Compound, Case, Theory, Result
second transition state in the aqueous cleavage of the Si-Br bond of SiH(SiH3)2-Br (a cluster model of silicon after a halogen's etch) by water (helped by HF), "3 further explicit waters, etchant at 1 mol/L, associative path; at this point: Si-Br breaks and 2 H transfers", ωB97M-V/SMD//B3LYP-D4, Wiberg bond index of the Si–Br bond to the leaving group 0.22; central Si atomic charge (IAO) 0.55 e; IAO atomic charge on the departing Br atom -0.69 e
second transition state in the aqueous cleavage of the Si-Br bond of Si(SiH3)3-Br (a cluster model of silicon after a halogen's etch) by HO2⁻ (keeping its O-O bond), "3 further explicit waters, etchant at 1 mol/L, associative path; at this point: Si-Br breaks and H transfer", ωB97M-V/SMD//B3LYP-D4, Wiberg bond index of the Si–Br bond to the leaving group 0.17; central Si atomic charge (IAO) 0.41 e; IAO atomic charge on the departing Br atom -0.75 e
the intermediate in the aqueous cleavage of the Si-Br bond of Si(SiH3)3-Br (a cluster model of silicon after a halogen's etch) by water (helped by H3PO4), "3 further explicit waters, etchant at 1 mol/L, associative path; at this point: adduct", ωB97M-V/SMD//B3LYP-D4, Wiberg bond index of the Si–Br bond to the leaving group 0.31; central Si atomic charge (IAO) 0.31 e; IAO atomic charge on the departing Br atom -0.66 e; Wiberg bond index of the newly formed Si–O bond 0.43